Simulation summary

HSE06 predicts that interstitial Fe in diamond cubic Si (space group Fd-3m) (charge 0, spin 1, about Td symmetry, nucleus: Si with 4 Si at 2.35 to 2.36 Å, 4.72 Å from the atom with the most spin, mean of 4 alike) (remark: the isotropic part lacks core polarization) has an isotropic ²⁹Si hyperfine coupling a of 0.94 MHz and an axial ²⁹Si hyperfine coupling b (A∥ = a + 2b) of -0.22 MHz.
DD-PBE0 on HSE06 geometries predicts that a silver interstitial defect in α-quartz SiO2 (charge +2, spin 1/2, about C2 symmetry, nucleus: Si with 4 O at 1.59 to 1.66 Å, 3.36 Å from the atom with the most spin, mean of 2 alike) (remark: the isotropic part lacks core polarization) has an isotropic ²⁹Si hyperfine coupling a of 2.19 MHz and an axial ²⁹Si hyperfine coupling b (A∥ = a + 2b) of -0.28 MHz.
DD-PBE0 on HSE06 geometries gives an iron interstitial defect in 4H-SiC (4H polytype, charge +1, spin 3/2, about C3v symmetry, nucleus: Si with 4 C at 1.88 to 1.90 Å, 3.87 Å from the atom with the most spin, mean of 3 alike) (remark: the isotropic part lacks core polarization) an isotropic ²⁹Si hyperfine coupling a of -6.03 MHz and an axial ²⁹Si hyperfine coupling b (A∥ = a + 2b) of -0.59 MHz.
PBEsol on HSE06 geometries predicts that the carbon-vacancy pair (C_Si–V_N) in β-Si3N4 (space group P63/m) (charge -2, spin 1/2, on the N site with 3 Si at a mean 1.74 Å, about C1 symmetry, nucleus: Si with 4 N at 1.72 to 1.77 Å, 3.05 Å from the atom with the most spin) (remark: the isotropic part lacks core polarization) has an isotropic ²⁹Si hyperfine coupling a of -29.6 MHz and an axial ²⁹Si hyperfine coupling b (A∥ = a + 2b) of -2.83 MHz.